crystal & space group & theory & result \\
\hline
tetragonal Al$_{4}$NAs$_{2}$Sb & I$\bar{4}$ & DFT-PBEsol & C$_{44}$ 55.57 GPa; ν$_{H}$ 0.288; polycrystalline P-wave velocity 5.860 km/s; speed of sound (shear waves, polycrystal) 3.198 km/s; Debye temperature (elastic) 390.5 K \\
L12 CoPt$_{3}$ & - & PBEsol+DMFT & highest long-lived on-site d-electron moment in the paramagnetic (PM) phase 1.759 μB; maximum short-time (τ = 0) d-shell moment 1.986 μB \\